First-principles data

Q: What does RPBE + harmonic transition-state theory on rescaled rev-vdW-DF2 geometries and vibrations give for P diffusion toward the bulk at the Pt(111) surface (starting at the energetically preferred surface site and ending at the preferred site in the first 2.15 Å below the surface, 2.1 P atoms/nm²) (remark: not checked against measurements; the highest saddle may be that of a move along the surface)?
A: The log10 of the rate constant in s⁻¹ (200 °C) is -1.2, the log10 of the rate constant in s⁻¹ (300 °C) is 1.2 and the log10 of the rate constant in s⁻¹ (400 °C) is 2.9.

Q: What does detailed balance with unit sticking on r2SCAN+rVV10//rev-vdW-DF2 give for tmeda adsorbed on Co/Si-terminated CoSi2(110) (tmeda: tetramethylethylenediamine) (remark: the same calculation in rev-vdW-DF2 missed its lab check on binding energies)?
A: The log10 of the desorption rate constant in s⁻¹ (200 °C) is 2.5, the log10 of the desorption rate constant in s⁻¹ (300 °C) is 5.4 and the log10 of the desorption rate constant in s⁻¹ (400 °C) is 7.4.

Task: estimate the rev-vdW-DF2 result for the band of the O-H stretch of weakly hydrogen-bonded OH bonded to Si (3 modes per cell) at the reacting site after the step O-SiMe3* + Si2Cl6 → O-Si(SiCl3)Cl2* + SiMe3Cl (earlier: SiMe3(NMe2) binds at O-H and loses NMe2 as HNMe2; SiCl3 = trichlorosilyl) on alpha-cristobalite SiO₂ (101) surface carrying 4.9 × 10¹⁴ single silanols/cm² (supercell cross-section 1.6 nm²) (remark: such values missed their lab check in r2SCAN+rVV10; the product may have lower forms).
Answer: harmonic wavenumber (intensity-weighted mean) 3615 cm-1

Q: What does PBEsol give for one In adatom at the A step of Al(111), the step with a square microfacet?
A: The energy at the step's foot relative to the terrace is -0.558 eV.

Task: estimate the B3LYP-D4/C-PCM result for the SiO₂ model cluster SiF₃-OSi(OH)₃ at the third transition state of its silicon–oxygen bond cleavage by H₃PO₄ in aqueous medium (6 further explicit waters, etchant at 1 mol/L, associative path; at this point: H transfer).
Answer: Si-O distance (bond to the leaving group) 1.794 Å and magnitude of the imaginary frequency 387 cm-1

Task: estimate the rev-vdW-DF2 result for an ordered monolayer of the carboxylic acid C7HF5O2 (R-COOH → RCOO* + ½ H2, R = pentafluorophenyl) on Co(0001) (clean surface) (molecules packed at 3.17 per nm², 2 to a cell) (remark: this kind of calculation missed its lab check; such tilts were far too large).
Answer: mean tilt of the tails from the surface normal 5 degrees

Q: What does r2SCAN+rVV10 give for the band of the symmetric Hf-O stretch of OH bonded to two Hf (mixed with the Hf-O stretch of OH bonded to Hf; one mode per cell) at the reacting site before the step O-H* + MoO2Cl2 → O-MoO2Cl* + HCl on amorphous HfO₂ with a surface OH density of 6.7 nm⁻² (supercell cross-section 1.2 nm²) (remark: such values missed their lab check in r2SCAN+rVV10; one small patch, and a learned potential made the glass; less sure, as it couples to atoms that were held)?
A: The harmonic wavenumber is 523 cm-1 and the harmonic wavenumber with D in place of H is 480 cm-1.

Q: What does PBEsol + transition-state theory with r2SCAN vibrations give for an isolated Zr adatom on C49-type ZrSi₂(130) with Si termination (unreconstructed surface, lowest-energy termination) (remark: the same calculation in r2SCAN missed its lab check on pure metals' adatoms; its lowest form is Si vacancy plus Si adatom plus Zr adatom; a lower path may exist; may depend on the cell's size; uses lower magnetic states in which it wasn't relaxed; this ideal face wouldn't be stable in equilibrium)?
A: The log10 of the defect's own diffusion coefficient in cm²/s at 300 °C (along [001]) is -9.6, the log10 of the surface mass-transport diffusivity δD in cm³/s at 100 °C (along [001], stoichiometric crystal) is -46.1, the log10 of the surface mass-transport diffusivity δD in cm³/s at 300 °C (along [001], stoichiometric crystal) is -33.3 and the log10 of the surface mass-transport diffusivity δD in cm³/s at 400 °C (along [001], stoichiometric crystal) is -29.8.

Q: What does DD-r2SCAN give for the point defect Fᵢ in bixbyite In₂O₃ (N↑ − N↓ equivalent to 2 μB at q = +1 and 1 μB at q = 0) (remark: the same atoms are lower as another defect; such values missed their lab check)?
A: The effective phonon energy (charge +1, along the +1/0 configuration coordinate) is 24 meV, the relaxation energy (charge 0, from the geometry of charge +1) is 1.16 eV, the Huang Rhys factor (charge 0, from the geometry of charge +1) is 36, the effective phonon energy (charge 0, along the +1/0 configuration coordinate) is 28 meV and the emission width at 0 K (electron capture at charge +1) is 0.50 eV.

Task: estimate the HSE06 on r2SCAN geometries result for Cd on In's site at the In core of the 90° Shockley partial in cubic InP [F-43m, no. 216] (Burgers vector 1/6⟨112⟩, line along ⟨110⟩, glide plane (111), core structure: glide set, with the double-period reconstruction, one defect per 16.7 Å of line) (remark: not checked against measurements).
Answer: most stable charge state (at the core, Fermi level 64% of the way up the gap) 1 e and most stable charge state (in the bulk, Fermi level 64% of the way up the gap) -1 e

Task: estimate the rev-vdW-DF2 result for the reaction CHNH₂* → NH₂* + CH* on Al/Cu-terminated θ-CuAl₂(101) (remark: this method missed its lab check).
Answer: activation barrier from the adsorbed reactant 1.07 eV

Task: estimate the HSE06 on r2SCAN geometries result for an O atom (bonded to 1 Ga and 3 Zn; 2.92 Å from the defect) at an O vacancy (charge +2; the missing O was bonded to 1 Ga and 3 Zn; nearest metals Zn at 1.8 Å, Zn at 2.1 Å, Zn at 2.3 Å, Ga at 2.5 Å and Zn at 3.2 Å) in amorphous Ga-Zn-O with Ga:Zn = 1:5 (remark: such values missed their lab check; a learned potential made the glass).
Answer: quadrupole coupling C_Q of ¹⁷O -3.53 MHz

Task: estimate the r²SCAN result for W-doped InGaZnO₄ (R3m, 6.25% of Ga sites, 7.7×10²⁰ cm⁻³) (Ga and Zn in different layers, q = 0 dopant with periodic images, r2SCAN lattice of the undoped host, site point group 3m, no SOC) (remark: not checked against measurements; another form is close in energy, and other methods may prefer it).
Answer: band velocity relative to the undoped band's (corrected for the array's band folding, at the Fermi surface) 0.98, spectral weight kept by the unfolded band (at the Fermi surface) 98 %, share of the band on W (at the Fermi surface) 1.0 % and share of the band on the replaced atom before doping (at the Fermi surface) 1.0 %

Q: What does optB88-vdW//rev-vdW-DF2 give for Rh(acac)(CO)₂(a) → Rh(CO)₂(a) + acac(a) on Al-covered Rh(111), 11.4 Al per nm² (1.57 nm² cell, acac: acetylacetonate) (remark: the same calculation in rev-vdW-DF2 missed its lab check on clean surfaces' barriers; the layer has a lower arrangement that the search missed; the barrier may be far too high, as the path may not begin at the reactant's lowest pose; the surface itself rearranges; the layer rearranges into a higher form than its reference, and a lower one may exist; the search may have missed a lower arrangement of the layer; it binds differently on the clean surface)?
A: The energy of the transition state less that on the clean surface, both relative to the gas is -1.55 eV.

Task: estimate the LAK ΔSCF on r2SCAN geometries result for the nearest metal to an H on metal at an O vacancy holding two H (charge +2) in amorphous In-Ga-Zn-O (In:Ga:Zn = 3:1:1) (remark: not checked against measurements; a learned potential made the glass).
Answer: scatter (1σ) of the core-level In 3d binding-energy shift (over 4 sites where that is In) 0.25 eV

Task: estimate the r2SCAN+rVV10 result for the reaction Mg-O + NH3 → Mg-NH2 + H-O of one molecule with one Mg-O bond in CaMgSi₂O₆ (amorphous) (at one 1.99 Å bond picked as typical, with the attacked Mg bonded to 5 O, and the leaving O to 1 Si, 1 Mg and 1 Ca at angles of 101° and 114° to the bond, at the transition state) (remark: a learned potential made the glass; other bonds change too; the product is barely a minimum).
Answer: imaginary wavenumber with the rest of the glass held still 62 cm-1, distance from the attacked Mg to the leaving O 2.81 Å, distance from the attacked Mg to the molecule's N 2.10 Å, distance from the molecule's N to the transferred H 1.54 Å and distance from the leaving O to the transferred H 1.07 Å

Q: What does r2SCAN+rVV10 give for the Nb_6 cluster on a 1T-HfS₂ monolayer (putative global minimum, unreacted with the surface) (remark: this method missed its lab check; rests on an intact structure that is metastable against reacting with the surface)?
A: The binding energy per atom against isolated adatoms (positive if bound) is 0.45 eV, the energy to detach one atom as an isolated adatom is 0.91 eV, the energy per atom relative to the bulk metal is 1.85 eV, the binding energy per atom against free atoms (positive if bound) is 4.91 eV and the energy to split into adsorbed clusters of 4 and 2 atoms is 1.44 eV.

Q: What does HSE06 give for Bi on Si's site in Si2N2O [Cmc21] (charge 0, spin 1/2, about C1 symmetry, nucleus: N with 2 Si at 1.69 to 1.70 Å and 1 Bi at 2.12 Å, 3.46 Å from the atom with the most spin)?
A: The principal ¹⁴N hyperfine value (smallest in size) is 18.8 MHz, the principal ¹⁴N hyperfine value (middle in size) is 18.9 MHz, the principal ¹⁴N hyperfine value (largest in size) is 29.9 MHz and the core-polarization part of the isotropic ¹⁴N hyperfine coupling is -3.12 MHz.

Q: What does G0W0@ωB97X-D3(BJ)//ωB97X-D3(BJ) give for gaseous c-C5F10 (name: decafluorocyclopentane)?
A: The binding energy of occupied level 7 (counted from the highest, with levels of like energy grouped) is 18.0 eV and the binding energy of occupied level 8 (counted from the highest, with levels of like energy grouped) is 19.8 eV.

Q: What does r²SCAN give for the point defect N_O in rhombohedral LaAlO₃ (M_tot = 0 μ_B at q = +3, M_tot = 1 μ_B at q = +2, metastable state at q = +2) (remark: it has rearranged away from the named sites; one charge is never the lowest (negative U); from an extrapolated curve; such values missed their lab check)?
A: The relaxation energy (charge +3, from the geometry of charge +2) is 1.57 eV and the relaxation energy (charge +2, from the geometry of charge +3) is 4.16 eV.

Task: estimate the harmonic transition-state theory on RPBE//rev-vdW-DF2 result for the reaction Mo(CH2CHCH2)Cp(CO)2* + O* → Mo(cyclo[CCHCHCHCH])(CH2CHCH2)(CO)2* + OH* on Mo(110) (remark: an adsorbate's ring lies on the surface, and has nearly left its metal).
Answer: log10 of the backward rate constant in s⁻¹ (300 °C, per site at unit coverages) -0.2

Q: What does rev-vdW-DF2//r2SCAN+rVV10 give for the etch reaction CaF2(s) + HCOOH(g) → CaF(HCOO)(g) + HF(g) of crystalline CaF₂ [Fm-3m] (remark: only r2SCAN+rVV10 has a lab check's verdict)?
A: The overall reaction energy per atom removed is 3.77 eV.

Task: estimate the HSE06 result for interstitial Ta in alpha-Al2O3 [R-3c] (charge 0, spin 1/2, about C1 symmetry, nucleus: Al with 6 O at 1.83 to 2.05 Å, 2.96 Å from the atom with the most spin) (remark: the isotropic part lacks core polarization).
Answer: principal ²⁷Al hyperfine value (smallest in size) 18.8 MHz, principal ²⁷Al hyperfine value (middle in size) 19.1 MHz and principal ²⁷Al hyperfine value (largest in size) 20.6 MHz

Q: What does TASK on r2SCAN geometries give for the P-4m2 phase of Si₃Ge with beryllium substituted for 2.08% of its silicon atoms (7.5×10²⁰ dopants per cm³) (ordered-alloy crystal, periodically repeated neutral dopant, C2v site next to 2 Si and 2 Ge, fixed undoped r2SCAN cell, no spin–orbit coupling) (remark: not checked against measurements; another form is close in energy, and other methods may prefer it)?
A: The Fermi level below the valence band edge is 0.438 eV and the Fermi level below the conduction band edge is 1.099 eV.